Computed values

Q: What does GGA-PBEsol give for monoclinic TaHfMoZrC2N2 in #12?
A: The formation energy is -1.04 eV/atom.

Task: estimate the HSE result for Co3GaAl2 in P4/mmm (remark: doubtful: it includes the strain energy of another functional's geometry).
Answer: formation energy -0.33 eV/atom

Task: estimate the r2SCAN+D3(BJ) result for a 2D form of monoclinic W2S2SeTe in #8 (1-layer-thick film).
Answer: formation energy -0.56 eV/atom

Task: estimate the GGA-PBEsol result for CoNi3 in R-3m.
Answer: formation energy -0.01 eV/atom

Task: estimate the GGA-PBEsol result for monoclinic Co8FeWVTi in #8.
Answer: formation energy -0.20 eV/atom

Task: estimate the GGA-PBEsol result for cubic K2RbP in #225.
Answer: formation energy -0.18 eV/atom

Task: estimate the GGA-PBEsol result for monoclinic Hg2Fr8As3P in #6 (remark: doubtful: the cell isn't fully relaxed).
Answer: formation energy -0.36 eV/atom

Task: estimate the r2SCAN+SOC result for tetragonal AgTiZr in #107.
Answer: formation energy -0.06 eV/atom

Task: estimate the r²SCAN result for Cs2GeCl5I in I4mm.
Answer: formation energy -1.54 eV/atom

Q: What does HSE give for rhombohedral ZnNiPdBa in #160 (remark: doubtful: it includes the strain energy of another functional's geometry)?
A: The formation energy is -0.39 eV/atom.

Q: What does r²SCAN give for tetragonal InCs2Br5 in #123?
A: The formation energy is -1.70 eV/atom.

Task: estimate the r2SCAN+SOC result for tetragonal IrSrBN in #129 (remark: doubtful: it includes the strain energy of another functional's geometry).
Answer: formation energy -0.88 eV/atom